Computed values

r²SCAN gives HfS in I41md a gap slope with pressure of -7.1 meV/GPa, a computed gap slope with log volume of 1.14 eV, a computed least direct gap slope with log volume of 1.09 eV and a hydrostatic bulk modulus of 161 GPa. r²SCAN predicts that Cu2SiO3 in Imm2 has a gap slope with pressure of 24.3 meV/GPa, a computed gap slope with log volume of -1.94 eV, a computed least direct gap slope with log volume of -2.24 eV and a hydrostatic bulk modulus of 80.1 GPa.